Computed values

t-phase (P42/nmc) ZrO2 with Al and Ge dopants on 12.5% and 6.25% of the cation sites and compensating vacancies on 3.12% of the O sublattice, zero stress, one Zr26Al4Ge2O62 special quasirandom structure (SQS)
functional: HSE06
remark: the same calculation in r2SCAN+rVV10 missed its lab check; the tetragonal cell is distorted, and is tetragonal only on average
mean strain-clamped static permittivity, electronic plus ionic: 24.2
smallest principal component of the clamped static dielectric tensor: 19.4
middle principal static relative permittivity at fixed strain: 24.2
highest principal static k value at fixed strain: 29.0